r2SCAN-D4//ωB97X-D3(BJ) predicts that the gas-phase dissociative ionization e⁻ + SF5Cl → SF4Cl⁺ + F + 2 e⁻ (remark: not checked against measurements) has an Eth (thermochemical, 0 K) of 13.27 eV.

RPBE + dilute-defect thermodynamics predicts that antisite Si on the Ca sublattice in calcium monosilicide (Cmcm) (remark: not checked against measurements) has an apparent defect formation energy at 300 °C, stoichiometric composition of 1.97 eV, an effective formation energy at 300 °C with 0.2 at.% excess Ca of 4.43 eV and an effective formation energy at 300 °C with 0.2 at.% excess Si of -0.01 eV.

r2SCAN+rVV10 predicts that the reaction O-Sn(NMe2)3* + OH → O-Sn(NMe2)2(NMeCH2)* + H2O (hydrogen abstraction by a radical; following O-H* + Sn(NMe2)4 → O-Sn(NMe2)3* + HNMe2; the grafted Sn is bonded to one O of the surface) on α-cristobalite SiO2(101) surface with a single-silanol density of 4.9 nm⁻² (1.63 nm² slab cell) (remark: not checked against measurements; the surface has already gained unpaired spins) has an adsorption energy before reaction (negative if bound) of -2.25 eV.

r2SCAN+rVV10 gives an unsupported 6-cation-layer (001) slab cleaved from ferroelectric o-Hf0.5Zr0.5O2 (Pca21) (polar axis c, Hf and Zr in alternate planes, 1×2 cell, with 2 × (OH⁻ added on the positive face and H⁺ added on the negative face), doped with 1 Ge for Hf per 53 Å² cell, dopants in the outermost cation layer at the polarization's positive face) (remark: not checked against measurements) a dopant solution energy (source: rutile GeO2, sink: monoclinic HfO2) of -0.409 eV per Ge.

HSE06 predicts that Hf-site Sn in hafnium silicate (I41/amd) (lowest formation energy configuration for each q) (remark: not checked against measurements) has a ΔEf (q = 0) at a hydrostatic volume change ΔV/V0 = -1.5% of -32 meV, a ΔEf (q = 0) at a hydrostatic volume change ΔV/V0 = +1.5% of 28 meV, a formation energy at -2% (001) biaxial strain relative to the unstrained crystal, q = 0 of -135 meV, a formation energy at +2% (001) biaxial strain relative to the unstrained crystal, q = 0 of 89 meV, a ΔE_form (-1% strain, uniaxial stress ∥ [100], q = 0, most stable orientation) of -29 meV and a ΔE_form (+1% strain, uniaxial stress ∥ [100], q = 0, most stable orientation) of 25 meV.

rev-vdW-DF2 gives intralayer S interstitial in free-standing monolayer 2H-MoS2 (remark: the same atoms are lower as another defect; such values missed their lab check) a (-/0) charge transition level above the VBM of 2.04 eV, a (-/0) charge transition level below the CBM of -0.31 eV and an absolute (0/-1) transition level (vacuum level = 0) of -4.12 eV.

DD-PBE0 gives one added water molecule (whole or as two hydroxyls) in amorphous Ga-Zn oxide (Ga:Zn = 1:5) (at a site beside a void where it rests at charge 0 as two hydroxyls, with O bonded to Zn at 2.01 Å, Zn at 2.05 Å, Zn at 2.09 Å, and O bonded to Ga at 1.94 Å, Zn at 2.07 Å, Zn at 2.12 Å, Fermi level at the conduction band minimum, against water vapour) (remark: a learned potential made the glass; not checked against measurements, and a related check on crystals missed; without dispersion; one site in one model; includes a lasting rearrangement of the glass) an E_form, charge state 0 of -1.12 eV.

r2SCAN+rVV10//rev-vdW-DF2 gives the reaction SiH3Cl* → SiH2Cl* + H* on Si-terminated CoSi2(111) precovered with 5.4 SiCl per nm² (1.12 nm² cell) (remark: not checked against measurements) an energy change of the surface reaction, each species adsorbed on its own of -0.96 eV.